DFT results

Formula  Case  Functional  Remark  Result
CH2CC adsorbed on Al/Cu-terminated θ-CuAl2(101)  -  rev-vdW-DF2  this method missed its lab check  formation energy (against CH4(g) and H2(g)) 4.25 eV
the reaction AlCl* + H* → Al* + HCl* on Al/Ru-terminated RuAl(110)  -  r2SCAN+rVV10//rev-vdW-DF2  this method puts whole depositions too far uphill; the slab's lower magnetic state isn't used  reaction energy (each species adsorbed separately) 2.21 eV
hydroxylated (-111) surface of monoclinic HfO2 with 2.3 terminal OH/nm² and 2.3 bridging OH/nm²  band of the O-H stretch of hydrogen-bonded OH bonded to two Hf (one mode per cell) at the reacting site before the step O-H* + Ru(EtCp)(dmpd) → O-Ru(EtCp)* + Hdmpd (dmpd = 2,4-dimethylpentadienyl), 1.3 nm² cell  r2SCAN+rVV10  such values missed their lab check in r2SCAN+rVV10; rough for a hydrogen-bonded group  anharmonic wavenumber (Morse estimate) 2813 cm-1
hydroxylated hexagonal La2O3(0001) with 10.0 × 10¹⁴ OH per cm²  band of the bend of OH bonded to three La (the 3rd highest in wavenumber of 3 such; 2 modes per cell) at the reacting site before the step O-HfCl3* + H2O → O-HfCl2(OH)* + HCl (earlier: HfCl4 binds at O-H and loses Cl as HCl), 1.2 nm² cell  r2SCAN+rVV10  not checked against measurements; one of several forms of this termination; less sure, as it couples to atoms that were held  infrared intensity (per cell, field normal to the surface) 1.7 km/mol